Computed values

According to r2SCAN+D3(BJ), ZrSnPt₃Se₁₀ (P3m1, trigonal) (-0.8% (0001) biaxial strain) has an ε⊥ (normal to the (0001) plane) of 1.137 %.
At the HSE06 hybrid DFT level, BaCaMnO₄ (I4mm, tetragonal) (under uniaxial strain of +1% in the [001] direction) shows a V/N of 13.3 Å^3/atom.
At the DFT (PBEsol) level, BaPdO3 (P63mc) shows a bulk modulus B0 of 70 GPa.
At the DFT-LDA level, Ca₃In₂O₆ (I4/mmm, tetragonal) shows a V/N of 13.9 Å^3/atom.
At the r2SCAN meta-GGA level, K₂TiBr₄I₂ (C2/m, monoclinic) shows a K-site bond length averaged over the 12 nearest neighbours of 3.839 Å.
At the r2SCAN meta-GGA level, Cr3Ti4 (I4/mmm) shows a formation energy of 0.20 eV/atom.
At the evGW@r2SCAN level, Cs₃RhCl₆ (R-3, rhombohedral) shows a computed direct band gap of 5.391 eV.
According to r2SCAN meta-GGA, W2MoCo3 (Pmm2) (+2.4% biaxial strain in the (010) plane) has a unit cell dimension a of 2.735 Å, a lattice constant b of 3.418 Å, a cell parameter along the c axis of 8.437 Å, a mass density of 13.48 g/cm^3, a mean NN distance of 2.549 Å and a distance from molybdenum to the closest atom in its first coordination shell of 2.616 Å.
According to MACE-MPA-0 (machine-learned potential), W₃CrB₄ (Imm2, orthorhombic) (under uniaxial strain of -0.75% in the [100] direction) has an energy relative to the unstrained structure of 0.769 meV atom⁻¹ and a uniaxial stress σ (positive in tension) of -3.300 GPa.
According to MACE-MPA-0 (machine-learned potential), In₂SiO₅ (Pnma, orthorhombic) has a wavenumber of the lowest-lying optical phonon at the Brillouin zone centre (negative if imaginary) of 42.17 cm^-1.
According to r2SCAN+rVV10, MgHfPtZn (P4₂/mmc, tetragonal) has a formation energy of -0.63 eV/atom.
According to r2SCAN+D3(BJ)+SOC, Au₄CuBi₄ (I-42m, tetragonal) (under 2 GPa pressure) has a near-Fermi-level density of states (DOS, window half-width ≈ 0.2 eV) of 0.429 states/eV per atom.
According to rev-vdW-DF2, SiH8 (I-4m2) (remark: without LO-TO splitting) has a highest-frequency Γ mode without LO–TO splitting of 4280 cm^-1.
According to GW (G₀W₀@r2SCAN), AgInSnTe₄ (I-4, tetragonal) has a computed direct band gap of 1.466 eV.
In the lab, unstrained CuGaS2 (chalcopyrite, I-42d) shows a band gap of 2.38 eV (298 K). At the PBEsol+D3(BJ) level, chalcopyrite CuGaS2 (I-42d) (-2.4% biaxial strain in the (110) plane) shows a computed direct band gap of 0.931 eV.
At the r2SCAN meta-GGA level, InGa₃PSb₃ (Amm2, orthorhombic) (-3% (100) biaxial strain) shows a unit cell dimension a of 4.384 Å, a lattice constant b of 8.313 Å, a cell parameter along the c axis of 11.79 Å, a mass density of 5.567 g/cm^3, a mean NN distance of 2.498 Å and a distance from antimony to the closest atom in its first coordination shell of 2.564 Å.
At the DFT (PBEsol) level, Ru2Ni3PtAl6 (P4/mmm) (remark: without LO-TO splitting) shows a highest-frequency Γ mode without LO–TO splitting of 400 cm^-1.
At the MACE-MPA-0 (machine-learned potential) level, ordered Si₀.₅Ge₂.₅N₄ (Pm, monoclinic) shows a V/N of 12.3 Å^3/atom.
According to PBEsol+DMFT, BaSrTiRuO₆ (F-43m, cubic) (under uniaxial strain of +3% in the [111] direction) has a long-time d-shell moment in the paramagnet (maximum over sites) of 1.569 μB and a maximum instantaneous local moment of a d shell of 2.000 μB.
According to GW (G₀W₀@PBE), Rb₃Cl₂Br (P-3m1, trigonal) has a computed direct band gap of 7.228 eV.
At the r2SCAN meta-GGA level, Ca₄As₂HBr (R-3m, rhombohedral) shows a V/N of 25.6 Å^3/atom.
At the HSE06 hybrid DFT level, Fe₆GaCd (P4/mmm, tetragonal) (same cell size and shape as Fe₆GaIn) (remark: doubtful: it relaxed to a cell whose proportions differ from the given one's by over 8%) shows a C13 of 104.0 GPa, a C33 of 115.0 GPa, a C44 of 75.33 GPa, a max. atomic spin moment ms of 3.171 μB and a ν_VRH of 0.339.
According to PBEsol+D3(BJ), ordered Cs₀.₅Rb₀.₅H (P4/mmm, tetragonal) has a formation energy of -0.40 eV/atom.
According to HSE06 hybrid DFT, Rb₂CdGeTe₄ (I-42m, tetragonal) has a formation energy of -0.70 eV/atom.